Simulation summary

In3Hg2ZnP3S3 (space group Cm, #8) was studied in hybrid DFT (HSE06), where its density equals 5.568 g/cm³, its mean distance to the nearest neighbour equals 2.456 Å, its lattice constant a equals 7.153 Å, its lattice constant b equals 12.40 Å, its lattice constant c equals 7.133 Å and its β of the conventional cell equals 109.5 °.
BaMgSi (space group Pnma) was studied in DFT (r2SCAN), where its density equals 3.781 g/cm³, its mean distance to the nearest neighbour equals 3.015 Å, its lattice constant a equals 8.222 Å, its lattice constant b equals 4.790 Å, its lattice constant c equals 8.461 Å and its mean distance from Mg to its 4 nearest neighbours equals 2.897 Å. When BaMgSi (anti-PbFCl type, P4/nmm) is measured, the density is 3.81 g/cm³ (directly measured density).
Within DFT (r2SCAN), Hf2Zr2V3Fe3W2 (space group R3m) is found to have a density of 10.49 g/cm³, a mean distance to the nearest neighbour of 2.704 Å, a lattice constant a of 5.148 Å, a lattice constant c of 50.81 Å, a mean distance from Zr to its 16 nearest neighbours of 3.060 Å and a mean distance from Hf to its 16 nearest neighbours of 3.059 Å.
Within DFT (PBEsol), PtSe2 (space group Pnma) is found to have a density of 9.809 g/cm³, a mean distance to the nearest neighbour of 2.505 Å, a lattice constant a of 12.90 Å, a lattice constant b of 3.774 Å, a lattice constant c of 4.912 Å and a mean distance from Se to its 3 nearest neighbours of 2.522 Å. In experiments on PtSe2 (P-3m1), the density is 9.53 g/cm³.